Simulation summary

[HSE06] Ca6HfO8 (#225): theoretical minimum direct energy gap = 5.85 eV
[r2SCAN] ZrNb3N4 (#187): density = 7.90 g/cc, E_compound − E_competing phases = 136 meV per atom, cohesive energy (E_coh) = 6.87 eV/atom, D(E_F) = 0.42 per eV per atom
[r2SCAN] HoMgNi (#189) (remark: 4f levels left out): theoretical band gap = 0.00 eV
[r²SCAN+rVV10] α-aluminium oxide: elastic shear modulus = 167 GPa, Young modulus = 412 GPa [measured: shear modulus = 158 GPa (ceramic, 298 K, nominal 99.9% Al2O3, typical value), Young's modulus = 380 GPa (corundum, synthetic)]
[r²SCAN+rVV10] ordered Hg0.75Cd0.25Te (#215), Li in an interstitial position (Li_i) (remark: sensitive to the k-mesh): binding energy for single-Li insertion = 0.66 eV, voltage for inserting one lithium atom = 0.66 V
[HSE06, as a correction to r²SCAN+rVV10] K2PbBe2F8 (R-3m), (11-20) surface, against: GaAs (remark: the crystal distorts in a learned potential): HSE06 ionization potential = 9.09 eV, electron affinity χ calculated with HSE06 = 1.98 eV
[r2SCAN] (100) double perovskite Sr2CoNbO6 surface (#225), spin-restricted: surface energy σ = 1.39 J m-2
[HSE06] Ga3SiCN3 (#6): theoretical band gap = 3.89 eV
[HSE06] Cu2GaBSe4 (#82): theoretical minimum direct energy gap = 2.17 eV
[B3LYP] NaMg31Ge16 (#217): magnetic moment = 0.00 μ_B/atom
[r2SCAN] GaHf4N3 (P63/mmc): enthalpy of formation = -1.56 eV/atom
[r2SCAN] CaCu4Zn8 (#139): compression modulus = 99 GPa